{"compound": "ScInGaN3", "space_group": "C2/m", "method": "DFT (PBE)", "formation energy [eV atom⁻¹]": -0.45}
{"compound": "W2IrCu", "space_group": "Pmm2", "method": "DFT (PBEsol)", "remark": "doubtful: it includes the strain energy of another functional's geometry", "formation energy [eV atom⁻¹]": 0.02}
{"compound": "CrAl3O6", "space_group": "R3", "method": "DFT (PBE)", "formation energy [eV atom⁻¹]": -2.74}
{"compound": "MgLiSn", "space_group": "F-43m", "method": "PET-OMat-S (machine-learned potential)", "formation energy [eV atom⁻¹]": -0.12}
{"compound": "NiCu", "space_group": "P-6m2", "method": "DFT (PBE)", "formation energy [eV atom⁻¹]": 0.04}
{"compound": "ordered Li6W0.5Mo0.5N4", "space_group": "P-4m2", "method": "DFT (PBEsol)", "formation energy [eV atom⁻¹]": -0.84}
{"compound": "GeTi2O6", "space_group": "C2", "method": "MS2", "formation energy [eV atom⁻¹]": -2.58}
{"compound": "CuIn5Se8", "space_group": "F-43m", "method": "PET-OMAD-S (machine-learned potential)", "formation energy [eV atom⁻¹]": -0.46}